1. strontium metasilicate (SrSiO3) in P2_12_12_1: r2SCAN electron effective mass along [001] 0.43 m0, conduction-band effective mass along b 0.46 m0, effective electron mass in the a direction 0.47 m0
2. CrNbF6 in P-1: r²SCAN+U effective electron mass at 8° to the b* axis 3.7 m0, effective electron mass at 8° to the [101] direction 14 m0, effective electron mass at 7° to the [10−1] direction 47 m0